Simulation summary

Crystal & Symmetry & Theory & Result \\
\hline
Tm2Ge2O7 & P41212 & r²SCAN & splitting of the top two valence bands 0.00 eV \\
C$_{10}$H$_{8}$CdN$_{2}$O$_{4}$S & P-42$_{1}$m & r2SCAN+rVV10 & electron effective mass for density of states calculations 8.7 m0; CB effective density of states at 300 K 6.4e+20 per cm³; energy separation to the next conduction band 0.00 eV; hole mass 2.0 m0; valence-band density-of-states effective mass 4.3 m0; valence band effective density of states N$_{v}$ at 300 K 2.2e+20 per cm³ \\
AsI$_{3}$F$_{6}$ & P-1 & r2SCAN+rVV10 & electron effective mass for density of states calculations 6.5 m0; CB effective density of states at 300 K 4.1e+20 per cm³; energy separation to the next conduction band 0.02 eV; hole mass 2.6 m0; valence-band density-of-states effective mass 4.1 m0; valence band effective density of states N$_{v}$ at 300 K 2.1e+20 per cm³ \\
Pb2PdO6 & Pnnm & r²SCAN & electron effective mass m* 0.37 m0 \\
LaPd$_{6}$Au & P4/mmm & r²SCAN & DOS at the Fermi level 0.59 per eV per atom \\
TaWSe$_{4}$ & P-6m2 & r2SCAN+rVV10 & absorption cross section per particle volume (C$_{abs}$/V) for a small sphere immersed in water, 400 to 700 nm 4.7 μm²/μm³; absorption cross section per particle volume (C$_{abs}$/V) for a small sphere immersed in water, 700 to 1350 nm 1.9 μm²/μm³ \\
Na$_{3}$Er$_{2}$BiTe$_{6}$ & C2/m & r2SCAN+rVV10 & splitting of the top two valence bands 0.00 eV \\
Cr$_{2}$Fe$_{21}$B$_{6}$ & Fm-3m & r²SCAN & magnetic moment 1.52 μB/atom \\